Q: What does PBEsol on HSE06 geometries give for the vacancy-S pair (Vac$_{N}$–S$_{N}$) in wurtzite aluminum nitride (charge -1, spin 1/2, about C1 symmetry, nucleus: Al with 3 N at 1.94 to 1.97 Å, with the most spin) (remark: the isotropic part lacks core polarization)?
A: The ²⁷Al Fermi contact coupling A$_{iso}$ is 339 MHz and the ²⁷Al dipolar hyperfine coupling b (A$_∥$ = a$_{iso}$ + 2b) is 16.2 MHz.

Q: What does r2SCAN on HSE06 geometries give for the Y-Ge pair (Y$_{Al}$–Ge$_{Al}$) in α-aluminum oxide (R-3c) (charge 0, spin 1/2, about C3 symmetry, nucleus: Al with 6 O at 1.83 to 2.00 Å, 3.6 Å from the atom with the most spin, mean of 3 alike) (remark: this charge is never the stable one; the isotropic part lacks core polarization)?
A: The ²⁷Al Fermi contact coupling A$_{iso}$ is 8.03 MHz and the ²⁷Al dipolar hyperfine coupling b (A$_∥$ = a$_{iso}$ + 2b) is 0.70 MHz.